DFT results

According to r2SCAN+rVV10, a surface W atom (bonded to 10 W, and to Ta of the adsorbate; level with the adsorbate-free surface's top heavy atom) beside reacted TaCl5 (split into Cl4Ta (on W) and Cl (on W)) on clean W(110) surface (surface coverage 0.88 nm⁻²) (remark: other products may be lower) has a shortest W-W bond distance of 2.68 angstrom, a d_max(W–W) of 3.26 angstrom and a d(W–Ta_ads) of 2.64 angstrom.